Calculated properties

With B3LYP-D4/C-PCM with 12 explicit outer waters, we obtain for aqueous-phase [Fe(C₆H₄O₂)(OH)(H₂O)₃] (octahedral, sextet, ligand bound by 2 phenolic O; ligand, in any protonation state: catecholate) a mean bond length from Fe to the ligand's phenolic O of 1.987 Å, a mean bond length ⟨Fe–OH⟩ of 1.979 angstrom, a d_avg(Fe–OH₂) of 2.153 angstrom, a n_HB donated to outer-shell waters of 6 and a count of accepted hydrogen bonds from outer-sphere water of 7.